Computed values

## K2SrSnCl6 (R3)
r²SCAN+rVV10 results
m_e* (DOS): 2.3 mₑ
conduction band effective density of states N_c at room temperature: 8.9e+19 per cm³
splitting between the lowest and second-lowest conduction bands: 0.35 eV
hole effective mass m_h*: 3.0 mₑ
hole density-of-states effective mass: 3.0 mₑ
N_V (300 K): 1.3e+20 per cm³

## Co1 O8 Se2 Sr1 (R-3)
r²SCAN+U results
m_e* (DOS): 0.33 mₑ
conduction band effective density of states N_c at room temperature: 4.7e+18 per cm³
energy separation to the next conduction band of the same spin: 0.52 eV
exchange splitting between the conduction band minima of the two spin channels: 0.08 eV
hole effective mass m_h*: 5.6 mₑ
hole density-of-states effective mass: 9.2 mₑ

## O7 S3 Si2 Tb4 (I4_1/amd)
r2SCAN results
m_e* (DOS): 1.8 mₑ
conduction band effective density of states N_c at room temperature: 5.9e+19 per cm³
splitting between the lowest and second-lowest conduction bands: 0.19 eV
hole effective mass m_h*: 5.0 mₑ
hole density-of-states effective mass: 3.5 mₑ
N_V (300 K): 1.6e+20 per cm³

## C13H13N3O6 (P-1)
r²SCAN+rVV10 results
m_e* (DOS): 6.7 mₑ
conduction band effective density of states N_c at room temperature: 4.4e+20 per cm³
splitting between the lowest and second-lowest conduction bands: 0.06 eV
hole effective mass m_h*: 26 mₑ
hole density-of-states effective mass: 14 mₑ
N_V (300 K): 1.4e+21 per cm³

## Ce1 K1 Li1 S3 (P2_1/m)
r²SCAN+rVV10 results
m_e* (DOS): 26 mₑ
conduction band effective density of states N_c at room temperature: 3.4e+21 per cm³
splitting between the lowest and second-lowest conduction bands: 0.00 eV
hole effective mass m_h*: 6.5 mₑ
hole density-of-states effective mass: 8.9 mₑ
N_V (300 K): 6.7e+20 per cm³

## cubic barium hafnium sulfide
r²SCAN+rVV10 results
m_e* (DOS): 0.98 mₑ
conduction band effective density of states N_c at room temperature: 2.4e+19 per cm³
splitting between the lowest and second-lowest conduction bands: 0.00 eV
hole effective mass m_h*: 0.92 mₑ
hole density-of-states effective mass: 2.7 mₑ
N_V (300 K): 1.1e+20 per cm³

## Pb1 Te2 (Pa-3)
r²SCAN+rVV10 results
m_e* (DOS): 2.0 mₑ
conduction band effective density of states N_c at room temperature: 7e+19 per cm³
splitting between the lowest and second-lowest conduction bands: 0.14 eV
hole effective mass m_h*: 0.21 mₑ
hole density-of-states effective mass: 0.45 mₑ
N_V (300 K): 7.6e+18 per cm³

## Ac3 Cs3 Pu1 S8 (R-3m)
r²SCAN+rVV10 results
m_e* (DOS): 8.1 mₑ
conduction band effective density of states N_c at room temperature: 5.8e+20 per cm³
energy separation to the next conduction band of the same spin: 0.10 eV
exchange splitting between the conduction band minima of the two spin channels: 1.14 eV
hole effective mass m_h*: 1.5 mₑ
hole density-of-states effective mass: 1.5 mₑ

## NiCoCm2O6 (R-3)
r²SCAN+U results
m_e* (DOS): 2.7 mₑ
conduction band effective density of states N_c at room temperature: 1.1e+20 per cm³
energy separation to the next conduction band of the same spin: 0.95 eV
exchange splitting between the conduction band minima of the two spin channels: 0.72 eV
hole effective mass m_h*: 0.87 mₑ
hole density-of-states effective mass: 2.3 mₑ

## C6H10Cl6N4Sn (P2_1/c)
r²SCAN+rVV10 results
m_e* (DOS): 1.9 mₑ
conduction band effective density of states N_c at room temperature: 6.7e+19 per cm³
splitting between the lowest and second-lowest conduction bands: 0.07 eV
hole effective mass m_h*: 4.1 mₑ
hole density-of-states effective mass: 4.0 mₑ
N_V (300 K): 2e+20 per cm³

## O5 Sn1 Sr2 Zn1 (Cmc2_1)
r2SCAN results
m_e* (DOS): 0.33 mₑ
conduction band effective density of states N_c at room temperature: 4.8e+18 per cm³
splitting between the lowest and second-lowest conduction bands: 1.19 eV
hole effective mass m_h*: 3.0 mₑ
hole density-of-states effective mass: 4.9 mₑ
N_V (300 K): 2.7e+20 per cm³

## Ag2 Cd1 S3 Si1 Te1 (Cm)
r2SCAN results
m_e* (DOS): 0.20 mₑ
conduction band effective density of states N_c at room temperature: 2.2e+18 per cm³
splitting between the lowest and second-lowest conduction bands: 1.31 eV
hole effective mass m_h*: 0.86 mₑ
hole density-of-states effective mass: 1.7 mₑ
N_V (300 K): 5.8e+19 per cm³

## Br6 Ca1 Ni1 Rb2 (Fm-3m)
r²SCAN+U+rVV10 results
m_e* (DOS): 11 mₑ
conduction band effective density of states N_c at room temperature: 9.2e+20 per cm³
energy separation to the next conduction band of the same spin: 0.00 eV
hole effective mass m_h*: 1.6 mₑ
hole density-of-states effective mass: 6.2 mₑ
N_V (300 K): 3.8e+20 per cm³

## O8 Pb1 U3 (P-1)
r²SCAN+U results
m_e* (DOS): 9.5 mₑ
conduction band effective density of states N_c at room temperature: 7.4e+20 per cm³
energy separation to the next conduction band of the same spin: 0.00 eV
exchange splitting between the conduction band minima of the two spin channels: 0.41 eV
hole effective mass m_h*: 5.7 mₑ
hole density-of-states effective mass: 4.0 mₑ

## InAlSe2 (P-1)
r²SCAN+rVV10 results
m_e* (DOS): 0.56 mₑ
conduction band effective density of states N_c at room temperature: 1e+19 per cm³
splitting between the lowest and second-lowest conduction bands: 1.22 eV
hole effective mass m_h*: 0.37 mₑ
hole density-of-states effective mass: 0.51 mₑ
N_V (300 K): 9.2e+18 per cm³

## Cs2Co(SO4)2·6H2O Tutton's salt
r²SCAN+U results
m_e* (DOS): 20 mₑ
conduction band effective density of states N_c at room temperature: 2.2e+21 per cm³
energy separation to the next conduction band of the same spin: 0.00 eV
exchange splitting between the conduction band minima of the two spin channels: 1.04 eV
hole density-of-states effective mass: 14 mₑ
N_V (300 K): 1.3e+21 per cm³

## Ir1 Li4 O6 Zr1 (C2)
r2SCAN results
m_e* (DOS): 6.9 mₑ
conduction band effective density of states N_c at room temperature: 4.6e+20 per cm³
energy separation to the next conduction band of the same spin: 2.54 eV
hole effective mass m_h*: 5.2 mₑ
hole density-of-states effective mass: 4.8 mₑ
N_V (300 K): 2.6e+20 per cm³

## Bi2 O6 Sc1 Tl1 (R3)
r2SCAN results
m_e* (DOS): 3.5 mₑ
conduction band effective density of states N_c at room temperature: 1.6e+20 per cm³
splitting between the lowest and second-lowest conduction bands: 1.22 eV
hole effective mass m_h*: 3.1 mₑ
hole density-of-states effective mass: 6.3 mₑ
N_V (300 K): 3.9e+20 per cm³

## Ag3 Nb1 S2 Se2 (Cmm2)
r²SCAN+rVV10 results
m_e* (DOS): 2.2 mₑ
conduction band effective density of states N_c at room temperature: 8.4e+19 per cm³
splitting between the lowest and second-lowest conduction bands: 0.31 eV
hole effective mass m_h*: 0.84 mₑ
hole density-of-states effective mass: 1.0 mₑ
N_V (300 K): 2.7e+19 per cm³

## FrKH4 (P1)
r2SCAN results
m_e* (DOS): 2.0 mₑ
conduction band effective density of states N_c at room temperature: 6.9e+19 per cm³
splitting between the lowest and second-lowest conduction bands: 0.44 eV
hole effective mass m_h*: 2.1 mₑ
hole density-of-states effective mass: 3.0 mₑ
N_V (300 K): 1.3e+20 per cm³

## anatase-type tantalum oxide nitride
r2SCAN results
m_e* (DOS): 0.57 mₑ
conduction band effective density of states N_c at room temperature: 1.1e+19 per cm³
splitting between the lowest and second-lowest conduction bands: 0.97 eV
hole effective mass m_h*: 0.62 mₑ
hole density-of-states effective mass: 1.0 mₑ
N_V (300 K): 2.6e+19 per cm³

## Cu2MnGeTe4 (I-42m)
r²SCAN+rVV10 results
m_e* (DOS): 0.45 mₑ
conduction band effective density of states N_c at room temperature: 7.6e+18 per cm³
energy separation to the next conduction band of the same spin: 0.73 eV
hole effective mass m_h*: 0.64 mₑ
hole density-of-states effective mass: 0.92 mₑ
N_V (300 K): 2.2e+19 per cm³

## VO2F (Pbcm)
r²SCAN+rVV10 results
m_e* (DOS): 9.8 mₑ
conduction band effective density of states N_c at room temperature: 7.7e+20 per cm³
splitting between the lowest and second-lowest conduction bands: 0.06 eV
hole effective mass m_h*: 3.1 mₑ
hole density-of-states effective mass: 3.6 mₑ
N_V (300 K): 1.7e+20 per cm³

## Na2 O6 Sc2 Tc1 (C2/m)
r2SCAN results
m_e* (DOS): 8.3 mₑ
conduction band effective density of states N_c at room temperature: 6e+20 per cm³
energy separation to the next conduction band of the same spin: 0.04 eV
hole effective mass m_h*: 9.8 mₑ
hole density-of-states effective mass: 14 mₑ
N_V (300 K): 1.4e+21 per cm³